DFT results

## Heusler Co2FeGa
r2SCAN+rVV10 results
atomization energy per atom: 4.75 eV atom⁻¹

## CsCl-type iron monoaluminide
PET-OMat (a learned potential that was trained on PBE), at its own relaxed structure and not DFT's results
formation enthalpy: -0.33 eV atom⁻¹
measured: formation enthalpy = -51.1 kJ/mol (298 K)

## fluorite zirconium dioxide
r2SCAN+rVV10 results
remark: without LO-TO splitting
highest Γ-point phonon frequency: 579 cm-1
measured: ZrO2 (monoclinic, P21/c): highest zone-centre phonon = 757 cm⁻¹ (highest Raman-active mode, Raman spectroscopy)

## KInS2 (potassium indium sulfide) [C2/c]
HSE06+D3 results
theoretical smallest direct gap: 3.33 eV